{"compound": "NaSr3IrO6", "space_group": "#167", "method": "r2SCAN, with independent particles", "imaginary part of the film's refractive index at 248 nm": 0.14, "index of refraction of the film at 248 nm": 2.41}
{"compound": "GaSn2Bi", "space_group": "#160", "method": "r2SCAN, with independent particles", "imaginary part of the film's refractive index at 248 nm": 2.87, "index of refraction of the film at 248 nm": 1.41}